Computed values

GaSc3O6(14-50) surface [R-3, no. 148], outermost layer O, subsurface Sc3O5, from the bulk band edges by HSE06 → electron affinity (EA) 0.77 eV
ZnAg2SiTe4 [I-4, no. 82], Zn_Ag defect, 2a (0, 0, 0), allowed μi giving the lowest defect ΔHf by r2SCAN+rVV10 with HSE06 band edges (remark: further charges may be stable) → formation energy (charge +1, Fermi level at VBM) -0.02 eV
ZnSi(As1−xPx)2 (x = 0.25) [I-42d, no. 122], random substitutional alloy by HSE06 → theoretical energy gap including spin-orbit interaction 1.71 eV, theoretical Eg bowing factor 0.34 eV
o-SiP2 [Pbam, no. 55], C_P defect, 4h position, fractional coordinates 0.04, 0.88, 0.5 by r2SCAN+rVV10 with HSE06 band edges → (0/1−) charge transition level above the VBM 0.71 eV, (0/1−) charge transition level below the CBM 1.17 eV
Cu2CdGeTe4 [I-42m], (001) surface, ending in half a plane of Cu over 2 Te, from the bulk band edges by HSE06 → electron affinity (EA) 4.24 eV
Ta2CdBa3O9 [P-3m1, no. 164], Ni_Ta defect by r2SCAN with HSE06 band edges (remark: further charges may be stable) → (2−/3−) charge transition level above the VBM 2.62 eV, (2−/3−) charge transition level below the CBM 2.48 eV
SnHf3O8 [P2, no. 3], N_O defect, 2e (0.23, 0.92, 0.33) by r2SCAN with HSE06 band edges → photoluminescence linewidth at room temperature for recombination of a conduction-band electron with the defect in charge state 0 0.67 eV
In2Ca4N(103) surface [I4_1/amd, no. 141], outermost layer Ca2In, subsurface Ca2InN by r2SCAN → half the trace of the surface stress tensor (tensile positive) 0.5 N/m
CoNiMnGa [Fm-3m], random alloy by r2SCAN → site-averaged size of the atomic-sphere spin moment on cobalt 1.27 μB, site-averaged size of the atomic-sphere spin moment on nickel 0.60 μB, site-averaged size of the atomic-sphere spin moment on manganese 3.37 μB, site-averaged size of the atomic-sphere spin moment on gallium 0.06 μB
ScLu3O6 [R-3, no. 148], V_O defect, 18f position, fractional coordinates 0.03, 0.21, 0.4, synthesis conditions most favouring the defect by r2SCAN with HSE06 band edges → formation energy (charge +2, Fermi level at VBM) -6.35 eV, formation energy (charge +1, Fermi level at VBM) -3.44 eV, formation energy (charge 0, Fermi level at VBM) 0.53 eV, formation energy (charge -1, Fermi level at VBM) 6.14 eV, formation energy (charge -2, Fermi level at VBM) 12.04 eV, formation energy (charge -3, Fermi level at VBM) 18.14 eV
Gd2GeI2 [P-3m1, no. 164] by HSE06 → theoretical monolayer energy gap 0.58 eV
SnRh2(100) surface [Pnma, no. 62], outermost layer Rh, subsurface Rh by r2SCAN → half the trace of the surface stress tensor (tensile positive) 1.4 N/m
MgGe2O5 [P-1, no. 2], Ge_Mg defect by r2SCAN with HSE06 band edges (remark: further charges may be stable) → zero-phonon line for hole capture in charge state 0 3.11 eV, structural relaxation energy after a defect of charge 0 captures a hole 1.31 eV, avg. phonon energy (h⁺ capture at q = 0) 59 meV, Huang–Rhys factor S (lower bound, hole capture, q = 0) 22.2, classical nonradiative hole-trapping barrier (defect charge 0 before capture) 0.62 eV, luminescence band maximum for radiative capture of a hole by the defect with charge 0 1.80 eV
alpha-quartz SiO2, S_O–Cu_i complex by r2SCAN (remark: S_O–Cu_i(+2) is lower with its parts further apart) → (2+/1+) charge transition level above the VBM 0.53 eV
rock-salt PbTe [Fm-3m, no. 225], Tl_Pb defect by r2SCAN+rVV10 with HSE06 band edges (remark: further charges may be stable) → unpaired electron count at charge 0 1, unpaired electron count at charge -1 0.00
4H-SiC [P63mc], As on Si's site next to Sc on Si's site by HSE06 (remark: shallow levels aren't counted) → most positive stable net charge 1 e, minimum stable charge 0 e
Ta2Zn3O8 [C2/c, no. 15], neutral V_Ta defect, in the tantalum-rich limit by r2SCAN → formation energy of the unrelaxed defect 19.08 eV, Δμ_tot 1 μB
Bi4O7 [P-1, no. 2], neutral V_O defect, 2i site at (0.29, 0.05, 0.44), O-rich conditions by r2SCAN → formation energy of the unrelaxed defect 2.17 eV, Δμ_tot 0.0 μB
GaAgTeSe(010) surface [Cc, no. 9], outermost layer AgTe, subsurface GaSe, from the bulk band edges by r2SCAN+rVV10 → electron affinity (EA) 4.54 eV
InBa3Se4Br [I4/mcm, no. 140], V_In defect by HSE06 → (3+/1+) charge transition level above the VBM 0.59 eV, (3+/1+) charge transition level below the CBM 2.56 eV, (1+/1−) charge transition level above the VBM 1.29 eV, (1+/1−) charge transition level below the CBM 1.86 eV, (1−/3−) charge transition level above the VBM 1.65 eV, (1−/3−) charge transition level below the CBM 1.50 eV
In2TeO6 [P321, no. 150] by r2SCAN with HSE06 band edges → Fermi-level limit for hole doping measured upward from the top of the valence band 1.51 eV, n-type doping limit below the CBM -1.38 eV
wurtzite InAs, V_In defect by HSE06 → (1+/0) charge transition level above the VBM 0.47 eV, (1+/0) charge transition level below the CBM 0.00 eV
1T-HfS2 [P-3m1], V on Hf's site by HSE06 → (0/1−) charge transition level above the VBM 0.42 eV, (0/1−) charge transition level below the CBM 1.46 eV, (1−/2−) charge transition level above the VBM 1.76 eV, (1−/2−) charge transition level below the CBM 0.12 eV
monoclinic Ga2O3, C_O–C_O complex by PBE0 (remark: C_O–C_O(+6) may not be converged; C_O–C_O(+4) may not be converged; the host may rearrange around C_O–C_O(+4); the host may rearrange around C_O–C_O(+6)) → (6+/4+) charge transition level above the VBM 1.01 eV